Simulation summary

Zr<sub>3</sub>Ti<sub>3</sub>C<sub>2</sub>N<sub>4</sub> (space group Pmm2, #25), hafnium-for-zirconium substitution (next to 6 N), x_Hf = 8.33%; GGA-PBEsol; near-Fermi-level density of states (DOS, window half-width ≈ 0.4 eV) 0.326 states/eV per atom
MgLa2Y (space group P4mm); r2SCAN+SOC; near-Fermi-level density of states (DOS, window half-width ≈ 0.4 eV) 1.248 states/eV per atom
Pt<sub>7</sub>Ni<sub>4</sub> (space group P-1, #2); PBEsol+SOC; near-Fermi-level density of states (DOS, window half-width ≈ 0.4 eV) 1.492 states/eV per atom; highest spin moment of any atom 0.650 μ_B; maximum absolute local orbital moment 0.074 μ_B
Sc<sub>3</sub>TiIr<sub>4</sub> (space group P4/mmm, #123), neutral vacancy on the titanium sublattice, 32-atom supercell; r2SCAN+SOC; near-Fermi-level density of states (DOS, window half-width ≈ 0.4 eV) 0.329 states/eV per atom
Fe<sub>11</sub>Co<sub>5</sub> (space group P4/mmm, #123); r2SCAN+rVV10; near-Fermi-level density of states (DOS, window half-width ≈ 0.4 eV) 0.369 states/eV per atom; spin polarization ratio near the Fermi energy -27.47 %; highest spin moment of any atom 2.917 μ_B
beta1-trinickel silicide, rhenium-for-silicon substitution, x_Re = 25%; rev-vdW-DF2; near-Fermi-level density of states (DOS, window half-width ≈ 0.4 eV) 0.789 states/eV per atom
Mg<sub>2</sub>NiAg (space group P4/mmm, #123), zinc-for-silver substitution, 1 of 8 replaced; HSE; near-Fermi-level density of states (DOS, window half-width ≈ 0.4 eV) 0.335 states/eV per atom
BaZrP<sub>2</sub> (space group R-3m, #166), neutral vacancy on the zirconium sublattice, 28-atom supercell; r²SCAN (remark: doubtful: the average over energy may be far from the value at the Fermi level itself, and can even change the other way); near-Fermi-level density of states (DOS, window half-width ≈ 0.4 eV) 0.478 states/eV per atom